orthorhombic CaTi$_2$O$_4$ (Cmcm, #63), Fe substituting for Ca (FeCa), substituted fraction x = 1/6 by r2SCAN meta-GGA (remark: doubtful: the cells may be in different spin or electronic states, so their differences needn't come from the stated change) => D(E) averaged from about 0.4 eV below to about 0.4 eV above E$_F$ 0.309 states/eV per atom
rhombohedral Co$_4$Ga$_3$Sn (R$\bar{3}$m, #166), Si substituting for Sn (SiSn), substituted fraction x = 1/4 by r2SCAN+rVV10 (remark: doubtful) => net spin magnetic moment per cell 8.525 μ_B
BiInNi2O6 (R3), Sn substituting for Bi, 1 in 4 by r2SCAN meta-GGA => unit-cell edge length a 5.304 Å, lattice parameter c 13.61 Å, doped-site bond distance d$_{avg}$, averaged over the 6 nearest neighbours 2.105 Å, per-atom volume change ΔV/V$_0$ 2.338 %
trigonal VHf$_2$Se$_6$ (P$\bar{3}$1m, #162) by HSE06 hybrid DFT => computed band gap E$_g$ 0.00 eV
hexagonal Mg$_6$MnGa$_2$ (P$\bar{6}$2m, #189), (10$\bar{1}$0) slab, 20.8 Å thick by SevenNet-0 (machine-learned potential) (remark: not the ground state) => γ$_{surf}$ 0.56 J m-2
monoclinic NbVO$_5$ (C2/m, #12), Sn substituting for Nb (Sn$_{Nb}$), substituted fraction x = 1/6 by r2SCAN+D3(BJ) => net spin magnetic moment per cell 1 μ_B, highest spin moment of any atom 0.588 μ_B
monoclinic BaThP$_2$O$_8$ (C2/c, #15), neutral O monovacancy (VO) (site 2 of 4), cell size N$_{atoms}$ = 48 by DFT (PBEsol) => computed largest energy gap near the Fermi level 3.665 eV, computed energy gap between occupied and unoccupied states 3.665 eV
hexagonal Zr$_4$C$_2$SbS (P$\bar{6}$m2, #187), Sc substituting for Zr (ScZr) (site 1 of 2), substituted fraction x = 1/16 by DFT-LDA (remark: doubtful: it includes the strain energy of another functional's geometry) => substitutional energy -0.01 eV
tetragonal Pd$_4$Te (P$\bar{4}$2$_1$c, #114), (110) slab, 7.6 Å thick by r2SCAN meta-GGA => average distance from each atom to its closest neighbor 2.588 Å, separation of the film's two opposite outermost atomic planes 6.465 Å, shortest interatomic distance 2.536 Å
monoclinic Y$_6$CSe$_3$S$_2$ (C2/m, #12), (100) slab, 9.5 Å thick by r2SCAN meta-GGA => γ$_{surf}$ 1.23 J m-2
Sr2ZnO2I2 (C2/m), Se substituting for I, 1 in 12 by r2SCAN+D3(BJ)-ATM => net spin magnetic moment per cell 1 μ_B, highest spin moment of any atom 0.500 μ_B
HfTaS2Se2 (P3m1), chlorine incorporated on the sulfur sublattice (next to 3 Hf), 1 in 8 by HSE06+D3(BJ) => D(E) averaged from about 0.4 eV below to about 0.4 eV above E$_F$ 0.359 states/eV per atom
InGaSe2 (P3m1), neutral Ga vacancy (site 2 of 2), 32-atom cell by r2SCAN+D3(BJ) (remark: doubtful: the moment doesn't fit the electron count, so bands are partly filled on this k-mesh) => net spin magnetic moment per cell 0.778 μ_B, highest spin moment of any atom 0.068 μ_B
rhombohedral Hf$_2$Ta$_2$C$_3$ (R3m, #160), (11$\bar{2}$0) slab, 4.8 Å thick by r2SCAN meta-GGA => γ$_{surf}$ 3.34 J m-2
tetragonal PH$_4$I (P4/nmm, #129), Si substituting for P (SiP), substituted fraction x = 1/8 by HSE06+D3(BJ) => computed largest energy gap near the Fermi level 4.737 eV, computed energy gap between occupied and unoccupied states 0.000 eV, net spin magnetic moment per cell 0.998 μ_B, highest spin moment of any atom 0.102 μ_B
monoclinic CdHgZn$_2$S$_4$ (Pm, #6), neutral antisite Zn on the Cd sublattice (ZnCd), 32-atom simulation cell, with respect to the elemental phases by DFT (PBEsol) => E$_f$ -0.44 eV
trigonal HfZrSSe$_3$ (P3m1, #156), neutral O interstitial (O$_{i}$), cell size N$_{atoms}$ = 48 by r2SCAN+D3(BJ) => computed energy gap between occupied and unoccupied states 0.146 eV
ZnGaNO (Pmc21), neutral Zn-on-Ga antisite, 32-atom cell by DFT (PBEsol) (remark: doubtful: the moment doesn't fit the electron count, so bands are partly filled on this k-mesh) => net spin magnetic moment per cell 0.524 μ_B, highest spin moment of any atom 0.072 μ_B
trigonal Sc$_2$In$_3$Ga$_3$N$_8$ (P3m1, #156), B substituting for Ga (BGa) (site 1 of 3), substituted fraction x = 1/12 by r2SCAN meta-GGA => computed largest energy gap near the Fermi level 0.726 eV, computed energy gap between occupied and unoccupied states 0.726 eV
orthorhombic Mg$_3$WN$_4$ (Pmn2$_1$, #31), vanadium substituting for W, substituted fraction x = 1/4 by DFT (PBEsol) => net spin magnetic moment per cell 1 μ_B, highest spin moment of any atom 0.163 μ_B
orthorhombic Sr$_2$MgAu$_4$Ge$_3$ (C222, #21), In substituting for Ge (InGe) (4-fold site), substituted fraction x = 1/9 by HSE06 hybrid DFT => D(E) averaged from about 0.4 eV below to about 0.4 eV above E$_F$ 0.370 states/eV per atom
Ba2CdBi2 (Cmc21), (100) surface, 7.5 Å film by r2SCAN+rVV10 => electron affinity χ 3.23 eV
monoclinic ScBi$_3$O$_6$ (P2$_1$/c, #14), (010) slab, 9.2 Å thick by r2SCAN meta-GGA => computed direct gap E$_g$,dir 2.636 eV
cubic NpAl$_2$ (Fd$\bar{3}$m, #227), neutral Np monovacancy (VNp), cell size N$_{atoms}$ = 24 by DFT (PBEsol) => average nearest-neighbor outward relaxation at the defect site 0.008 Å, maximum displacement of a host atom from its unrelaxed position 0.015 Å
cubic MnAl (manganese aluminum) (Pm$\bar{3}$m, #221) by DFT-LDA => D(E) averaged from about 0.4 eV below to about 0.4 eV above E$_F$ 1.162 states/eV per atom, spin polarization ratio near the Fermi energy -65.48 %, highest spin moment of any atom 1.912 μ_B [observed: MnAl (τ, P4/mmm): ordered moment = 1.94 μB (for Mn)]
hexagonal ZrS$_2$ (zirconium disulphide) (P6$_3$mc, #186), Cl substituting for S (ClS) (site 1 of 2), substituted fraction x = 1/16 by HSE06+D3(BJ) => substitutional energy 0.03 eV
rhombohedral Cd$_3$Hg$_2$STe$_4$ (R3m, #160), (11$\bar{2}$0) slab, 9.0 Å thick by DFT (PBEsol) => VBM depth below vacuum 5.22 eV
tetragonal LaRuNiAs$_2$ (P4/nmm, #129) by DFT (PBEsol) => formation energy per atom -0.88 eV/atom
orthorhombic MgSn$_3$Zn$_2$O$_6$ (Pmm2, #25), neutral Sn monovacancy (VSn) (site 1 of 2), 24-atom simulation cell, with respect to the elemental phases by r2SCAN+D3(BJ) => E$_f$ 2.24 eV
tetragonal HfTiCu$_3$ (P4/nmm, #129), (100) slab, 6.3 Å thick by HSE06 hybrid DFT => D(E) averaged from about 0.2 eV below to about 0.2 eV above E$_F$ 0.477 states/eV per atom
monoclinic ScCuSSe (C2/m, #12), (110) slab, 10.7 Å thick by HSE06 hybrid DFT => computed direct gap E$_g$,dir 2.368 eV
tetragonal PdCuSn (I4/mmm, #139), (001) slab, 20.3 Å thick by PBEsol+DMFT => largest screened d-shell local moment in the paramagnetic phase 0.009 μ_B, maximum short-time (τ = 0) d-shell moment 0.638 μ_B, mass enhancement m*/m 1.002